DFT results

HF + O=C(O)C(F)(F)C(F)F (300 °C, 15000 Pa) / B3LYP-D3(BJ) (remark: the pressure is the additive's, beside 1,000 Pa of HF) / helper's saddle-point energy on nitride: -0.48 eV / co-reactant-assisted TS energy on oxide: 0.25 eV
HF/TFA (120 °C, 10000 Pa) / B3LYP-D3(BJ) (remark: the pressure is the additive's, beside 1,000 Pa of HF) / helper's saddle-point energy on nitride: -0.45 eV / co-reactant-assisted TS energy on oxide: 0.26 eV